{"formula": "vacant Si site near the interface of SiO2 on 4H-SiC(11-20)", "case": "6.8 Å into the 4H-SiC from interface 1, at a site bonded to 4 C", "xc": "HSE", "remark": "one site in one model; one charge is only metastable; this method missed its lab check", "-3/-4 trap level above the valence band edge of 4H-SiC [eV]": 3.33, "E_C − E(-3/-4) for 4H-SiC [eV]": -0.19, "-3/-4 CTL referenced to the VBM of amorphous SiO2 [eV]": 5.71, "depth of the (-3/-4) defect level below the conduction band edge of amorphous SiO2 [eV]": 1.76}